Computed values

4H-SiC (P63mc), Ga on C's site, 4H polytype, hexagonal (h) C site, charge +1, 2 unpaired electrons, no free-carrier scattering, 1e20 defects/cm³ by r2SCAN + T-matrix and Boltzmann transport (remark: this method missed its lab check on dopants that give free carriers; the defect's scattering is probably a little low; leaves out scattering by the defect's spin or reorientation) → mean phonon-defect scattering rate τ⁻¹ at 2 THz from the force-constant perturbation V_K alone 1.1 ns⁻¹, mean phonon-defect scattering rate τ⁻¹ at 3 THz from the force-constant perturbation V_K alone 6.8 ns⁻¹, mean phonon-defect scattering rate τ⁻¹ at 4 THz from the force-constant perturbation V_K alone 31 ns⁻¹, mean phonon-defect scattering rate τ⁻¹ at 6 THz from the force-constant perturbation V_K alone 260 ns⁻¹, mean phonon-defect scattering rate τ⁻¹ at 8 THz from the force-constant perturbation V_K alone 250 ns⁻¹, mean phonon-defect scattering rate τ⁻¹ at 12 THz from the force-constant perturbation V_K alone 130 ns⁻¹